First-principles data

1. ferroelectric orthorhombic hafnium dioxide, Hᵢ-La_{Hf} pair, charge -1, spin 1/2, about C1 symmetry, nucleus: H with 1 O at 1.61 Å, 2 Hf at 2.21 to 2.48 Å and 1 La at 2.34 Å, part of the defect and with the most spin: DD-PBE0 on HSE06 geometries (remark: this charge is never the stable one; the electron may be partly the host's own) isotropic ¹H hyperfine coupling a 867 MHz, axial ¹H hyperfine coupling b (A∥ = a + 2b) 5.32 MHz, net spin on the atom (in its Voronoi cell) 0.499 electrons